Computed values

| formula | space group | case | method | remark | result |
|---|---|---|---|---|---|
| Al3AuLa | I4mm, No. 107 | - | revPBE | - | DOS near E_F (about ±0.4 eV) 0.291 states/eV per atom |
| Pd3AuInSn | P3m1 | neutral In vacancy, 36-atom cell | DFT-PBE | - | average outward displacement of the defect's nearest neighbors -0.048 Å; maximum host-atom displacement 0.465 Å |
| BiSbSeTe2 | R3m, No. 160 | two-dimensional crystal, 1L | PBE+D3(BJ) | doubtful: differences from other cells or methods may come from unequal k-meshes, smearings or other settings | average electron effective mass 0.10 m0 |
| ordered Sn0.5Ge0.5SSe | Pm, No. 6 | two-dimensional crystal, 2 ML | PBE+D3(BJ) | doubtful | EA 5.42 eV |
| NiCo2Fe3 | P4/mmm, No. 123 | (110) surface plane, 6.1 Å slab | DFT-PBE | - | net magnetic moment μ 2.16 Bohr magnetons per atom |
| AlAg | R-3m, No. 166 | (10-11) surface plane, 7.7 Å slab | DFT-PBE | - | mean nearest-neighbor separation 2.691 Å; film thickness t from the outermost nuclear positions 6.731 Å; min. internuclear distance 2.669 Å |
| BiSbSTe2 | - | two-dimensional crystal | LAK | - | ionization potential 5.13 eV |
| Pb3S2Se | Immm, No. 71 | - | DFT-PBEsol | - | lowest optical phonon frequency at Γ (imaginary shown as negative) 35.80 cm^-1 |